Calculated properties

Q: What does PET-OMAD-S (machine-learned potential) give for LiRhS2 (P-3m1)?
A: The G_VRH is 33.97 GPa, the Young's modulus (Voigt–Reuss–Hill average) is 88.18 GPa, the C11 is 164.0 GPa, the C12 is 59.27 GPa, the C13 is 41.34 GPa and the C33 is 84.55 GPa.

Task: estimate the MACE-MPA-0 (machine-learned potential) result for SrMgAuGa (R3m).
Answer: G_VRH 15.55 GPa, Young's modulus (Voigt–Reuss–Hill average) 38.80 GPa, C11 84.71 GPa, C12 31.55 GPa, C13 14.92 GPa and C33 16.98 GPa

Task: estimate the optPBE-vdW result for Li3Nb2VCo3Al3 (Imm2).
Answer: G_VRH 87.78 GPa, Young's modulus (Voigt–Reuss–Hill average) 217.5 GPa, highest zone-center phonon frequency of the computed cell 521.4 cm-1, Hill-averaged Poisson ratio 0.239, polycrystalline longitudinal elastic wave velocity vl 6.800 km/s and transverse sound velocity vt of the polycrystalline aggregate 3.982 km/s

Q: What does PET-OMat-S (machine-learned potential) give for Y2ZnAlC (P4/mmm)?
A: The G_VRH is 62.27 GPa, the Young's modulus (Voigt–Reuss–Hill average) is 150.8 GPa, the C11 is 183.3 GPa, the C12 is 29.33 GPa, the C13 is 34.59 GPa and the C33 is 222.8 GPa.

Q: What does PET-MAD-S 1.6 (machine-learned potential) give for Cu2CdGeSSe3 (Cm)?
A: The G_VRH is 23.04 GPa, the Young's modulus (Voigt–Reuss–Hill average) is 61.39 GPa, the Hill-averaged Poisson ratio is 0.333, the polycrystalline longitudinal elastic wave velocity vl is 4.115 km/s, the transverse sound velocity vt of the polycrystalline aggregate is 2.061 km/s and the ΘD (elastic) is 244.8 K.

Q: What does SevenNet-0 (machine-learned potential) give for TiPdNiAu (I-4m2)?
A: The G_VRH is 31.60 GPa, the Young's modulus (Voigt–Reuss–Hill average) is 89.19 GPa, the C11 is 193.3 GPa, the C12 is 172.5 GPa, the C13 is 149.7 GPa and the C33 is 183.3 GPa.

Q: What does DFT-PBEsol give for Ag2PbSnCl6 (R3)?
A: The G_VRH is 3.89 GPa, the Young's modulus (Voigt–Reuss–Hill average) is 11.17 GPa, the C11 is 39.25 GPa, the C12 is 33.91 GPa, the C13 is 25.36 GPa and the C33 is 27.96 GPa.

Q: What does MACE-MPA-0 (machine-learned potential) give for CsCd2BO3BrCl (R3)?
A: The G_VRH is 4.03 GPa, the Young's modulus (Voigt–Reuss–Hill average) is 11.31 GPa, the C11 is 45.69 GPa, the C12 is 18.65 GPa, the C13 is 13.86 GPa and the C33 is 16.70 GPa.

Q: What does PET-OMAD-S (machine-learned potential) give for Na2InAlSe3S (P1)?
A: The G_VRH is 8.18 GPa, the Young's modulus (Voigt–Reuss–Hill average) is 22.20 GPa, the highest zone-center phonon frequency of the computed cell is 418.5 cm-1, the enthalpy of mixing ΔH_mix from the I-4 end members Na2InAlSe4 and Na2InAlS4 is 0.431 meV per atom, the Hill-averaged Poisson ratio is 0.358 and the polycrystalline longitudinal elastic wave velocity vl is 3.228 km/s.

Q: What does SevenNet-l3i5 (machine-learned potential) give for GdLaON (P2/m)?
A: The G_VRH is 61.82 GPa, the Young's modulus (Voigt–Reuss–Hill average) is 163.4 GPa, the highest zone-center phonon frequency of the computed cell is 419.1 cm-1, the Hill-averaged Poisson ratio is 0.322, the polycrystalline longitudinal elastic wave velocity vl is 5.324 km/s and the transverse sound velocity vt of the polycrystalline aggregate is 2.730 km/s.

Q: What does MACE-MPA-0 (machine-learned potential) give for Ti2Si3C5 (I-4m2)?
A: The G_VRH is 68.93 GPa, the Young's modulus (Voigt–Reuss–Hill average) is 182.4 GPa, the C11 is 322.9 GPa, the C12 is 45.86 GPa, the C13 is 137.4 GPa and the C33 is 265.9 GPa.

Task: estimate the PET-OMat-S (machine-learned potential) result for ordered Hf0.75Ti0.25Sn2 (P422).
Answer: G_VRH 27.96 GPa, Young's modulus (Voigt–Reuss–Hill average) 72.41 GPa, highest zone-center phonon frequency of the computed cell 225.7 cm-1, Hill-averaged Poisson ratio 0.295, polycrystalline longitudinal elastic wave velocity vl 3.337 km/s and transverse sound velocity vt of the polycrystalline aggregate 1.800 km/s